{"formula": "HgZn5S4Te2", "sg": "Cm", "xc": "DFT-PBEsol", "lowest optical-branch frequency at the BZ center (negative for an imaginary mode) [1/cm]": 34.22}